{"formula": "wurtzite AlN co-doped with In (12.5% of cation sites) and Gd (12.5% of cation sites)", "case": "stress-free, single Al36In6Gd6N48 special quasirandom structure, collective polarization reversal through the hexagonal-BN-like intermediate", "xc": "HSE06 on r²SCAN+rVV10 geometries", "remark": "not checked against measurements", "polarization switching barrier [meV per formula unit]": 272.3}
{"formula": "nitrogen-doped polar orthorhombic Hf0.5Zr0.5O2 (space group Pca2_1), N on 3.12% of anion sites, compensating V_O on 1.56% of O sites", "case": "(111)-oriented film at 0% epitaxial strain, biaxial, one Hf16Zr16O61N2 special quasirandom structure, uniform switching in which polar layers become spacers and vice versa", "xc": "LDA", "remark": "not checked against measurements", "polarization switching barrier [meV per formula unit]": 62.2, "energy difference between the reversed and initial states at fixed dopant positions [meV per formula unit]": 37.3, "half the switched polarization along c [μC/cm²]": 53.8}
{"formula": "polar orthorhombic ZrO2 (space group 29) with cation-site Be at 3.12% and compensating O vacancies on 1.56% of the O sublattice", "case": "(001) film, in-plane biaxial strain 0%, a single quasi-random Zr31BeO63 configuration, best (lowest) unconstrained path found for reversing P in 32 f.u.", "xc": "r²SCAN+rVV10", "remark": "not checked against measurements", "polarization switching barrier [meV per formula unit]": 19.5}
{"formula": "polar orthorhombic Hf0.5Zr0.5O2 (space group 29) with cation-site Be at 3.12% and compensating O vacancies on 1.56% of the O sublattice", "case": "(111) thin film, in-plane biaxial strain -2%, one Zr16Hf15BeO63 quasirandom supercell, homogeneous ferroelectric switching with the path passing through the tetragonal polymorph", "xc": "r²SCAN+rVV10", "remark": "not checked against measurements; the tetragonal structure is distorted", "polarization switching barrier [meV per formula unit]": 36.8, "energy difference between the reversed and initial states at fixed dopant positions [meV per formula unit]": 19.0, "half the switched polarization along c [μC/cm²]": 45.7, "spontaneous polarization P_s perpendicular to the film plane [μC/cm²]": 27.3}
{"formula": "wurtzite AlN co-doped with Mg (8.33% of cation sites) and Si (8.33% of cation sites)", "case": "(0001) film, in-plane biaxial strain -3%, a single quasi-random Al40Mg4Si4N48 configuration, best (lowest) unconstrained path found for reversing P in 48 f.u.", "xc": "GGA-PBEsol", "remark": "not checked against measurements", "polarization switching barrier [meV per formula unit]": 91.2}
{"formula": "Sr-doped polar orthorhombic (Pca2_1) HfO2 with Sr on 3.12% of cation sites, compensating vacancies on 1.56% and uncompensated vacancies on 1.56% of the O sites", "case": "fully relaxed at zero stress, one Hf31SrO62 special quasirandom structure, uniform switching path that exchanges the polar and spacer layers", "xc": "GGA-PBEsol", "remark": "not checked against measurements; another path to the same state is lower", "polarization switching barrier [meV per formula unit]": 100.9}
{"formula": "polar orthorhombic ZrO2 (space group 29) with cation-site La at 6.25% and compensating O vacancies on 1.56% of the O sublattice", "case": "(001) film, +1% biaxial strain, Zr30La2O63 SQS cell, homogeneous polarization switching via Pbcm with O crossing the cation planes", "xc": "HSE06 on r²SCAN+rVV10 geometries", "remark": "not checked against measurements", "polarization switching barrier [meV per formula unit]": 163.0}
{"formula": "wurtzite AlN co-doped with Mg (8.33% of cation sites) and Ti (8.33% of cation sites)", "case": "(0001) film, in-plane biaxial strain +2%, a single quasi-random Al40Mg4Ti4N48 configuration, best (lowest) unconstrained path found for reversing P in 48 f.u.", "xc": "r²SCAN", "remark": "not checked against measurements", "polarization switching barrier [meV per formula unit]": 69.5}
{"formula": "wurtzite Zn0.67Mg0.33O with Ca on 8.33% of the cation sites", "case": "stress-free, one quasi-random Zn28Mg16Ca4O48 cell, uniform polarization reversal through the layered hexagonal structure", "xc": "HSE06 on r²SCAN+rVV10 geometries", "remark": "not checked against measurements", "polarization switching barrier [meV per formula unit]": 58.4}
{"formula": "Ce-alloyed polar Pca2₁ HfO2 with Ce on 12.5% of cation sites", "case": "(001) film, +2% biaxial strain, Hf28Ce4O64 SQS cell, homogeneous polarization switching via Pbcm with O crossing the cation planes", "xc": "HSE06 on r²SCAN+rVV10 geometries", "remark": "not checked against measurements", "polarization switching barrier [meV per formula unit]": 204.8}
{"formula": "nitrogen-doped polar orthorhombic HfO2 (space group Pca2_1), N on 3.12% of anion sites, compensating V_O on 1.56% of O sites", "case": "(001) film, in-plane strain 0% (biaxial), Hf32O61N2 cell, uniform P → −P path via the tetragonal structure", "xc": "r²SCAN+rVV10", "remark": "not checked against measurements", "polarization switching barrier [meV per formula unit]": 74.6, "energy difference between the reversed and initial states at fixed dopant positions [meV per formula unit]": 14.9, "half the switched polarization along c [μC/cm²]": 50.0}
{"formula": "wurtzite GaN co-doped with Zn (16.7% of cation sites) and Si (16.7% of cation sites)", "case": "(0001) film with ε_xx = ε_yy = 0% in the film plane, one Ga32Zn8Si8N48 SQS supercell, all dipoles reversed together via the layered hexagonal structure", "xc": "r²SCAN", "remark": "not checked against measurements", "polarization switching barrier [meV per formula unit]": 557.2, "energy difference between the reversed and initial states at fixed dopant positions [meV per formula unit]": 1.8, "half the switched polarization along c [μC/cm²]": 136.5}
{"formula": "wurtzite AlN with Ca on 8.33% of the cation sites and Hf on 8.33% of the cation sites", "case": "(0001) film at 0% biaxial strain, one quasi-random Al40Ca4Hf4N48 cell, lowest unconstrained path found for polarization reversal in 48 formula units", "xc": "GGA-PBEsol", "remark": "not checked against measurements", "polarization switching barrier [meV per formula unit]": 71.1}
{"formula": "ferroelectric orthorhombic ZrO2 (space group Pca21) with 6.25% of the anion sites occupied by S", "case": "polarization flipped uniformly in a stress-free Zr32O60S4 cell, Pbcm route with oxygen moving to the other side of the cation planes", "xc": "r²SCAN+rVV10", "remark": "not checked against measurements", "polarization switching barrier [meV per formula unit]": 65.6, "energy difference between the reversed and initial states at fixed dopant positions [meV per formula unit]": -0.2, "half the switched polarization along c [μC/cm²]": 51.5}
{"formula": "polar orthorhombic ZrO2 (space group 29) with cation-site Er at 6.25% and compensating O vacancies on 1.56% of the O sublattice", "case": "(001) film, +2% biaxial strain, Zr30Er2O63 SQS cell, homogeneous polarization switching via Pbcm with O crossing the cation planes", "xc": "HSE06 on r²SCAN+rVV10 geometries", "remark": "not checked against measurements", "polarization switching barrier [meV per formula unit]": 179.7}
{"formula": "polar orthorhombic (Pca21) HfO2 with Mg on 6.25% of the cation sites and Nb on 12.5% of the cation sites", "case": "stress-free, one quasi-random Hf26Nb4Mg2O64 cell, uniform polarization reversal with the polar and spacer layers swapping roles", "xc": "r²SCAN+rVV10", "remark": "not checked against measurements", "polarization switching barrier [meV per formula unit]": 64.6, "energy difference between the reversed and initial states at fixed dopant positions [meV per formula unit]": 2.2, "half the switched polarization along c [μC/cm²]": 53.7}